Calculated properties

Cd3SeTe2 (I-4m2, #119), (100) slab, 6.8 Å thick layer; HSE06@PBE; electron affinity 3.65 eV
Ag2CuSn (P2_1/m, #11), (010) slab, 4.6 Å thick layer; SevenNet-0 (machine-learned potential); surface energy 0.66 J/m²